Computed values

Task: estimate the r²SCAN+rVV10 result for Hg3Ca5O4Br8 in Pm.
Answer: volume 25 Å³/atom

Q: What does HSE06+D3 give for HgICl in I-4m2?
A: The net moment is 0.0 μB/atom.

Q: What does PBEsol, quasi-harmonic to first order give for NbP2 in C2/m?
A: The mean linear thermal expansion from 300 to 1000 K by PBEsol is 5.9 10⁻⁶/K, the mean linear thermal expansion at 300 K by PBEsol is 5.2 10⁻⁶/K, the mean Grüneisen parameter at 300 K by PBEsol is 1.12 and the thermal pressure coefficient at 300 K by PBEsol is 2.54 MPa/K.

Task: estimate the r2SCAN result for CoYGe2 in Cmcm.
Answer: root-mean-square Fermi velocity 5.82 10⁵ m/s and ratio of the highest to the lowest plasma frequency 2.09

Q: What does a learned potential, at 300 K with vibrations, on a structure that the potential relaxed and DFT didn't give for Pd12BaB4 in Im-3?
A: The volume at 300 K with vibrations by a learned potential is 14.56 Å³ per atom.

Q: What does r²SCAN+rVV10 give for InTeCl in C2/m?
A: The hole mass in the heaviest direction is 3.78 mₑ, the holes' distance to the next band at their edge is 0.44 eV, the electrons' least distance to the next band, among the states near their edge is 1.75 eV and the holes' least distance to the next band, among the states near their edge is 0.10 eV.

Task: estimate the r2SCAN result for Tc2LuSi2 in I4/mmm.
Answer: density 8.52 g/cm³, energy above competing phases 89 meV/atom, cohesive energy 5.86 eV/atom and states at Fermi level 0.86 per eV per atom

Q: What does GLLB-SC give for FeSr2H6 in Fm-3m?
A: The calculated excess of the least direct gap over the band gap in GLLB-SC is 0.05 eV.

Task: estimate the r2SCAN result for BeMgS2 in I-42d.
Answer: net moment 0.0 μB/atom

Q: What does r2SCAN give for LiCo2FeO4 in I-42m?
A: The net moment is 0.1 μB/atom.

Q: What does r2SCAN give for RuTc2Si2 in I4mm?
A: The density is 9.10 g/cm³, the cohesive energy is 6.03 eV/atom and the states at Fermi level is 0.591 per eV per atom.

Q: What does r²SCAN+rVV10, averaged at 300 K give for 2H-PbI2 in P-3m1?
A: The mean hole mass is 1.08 mₑ.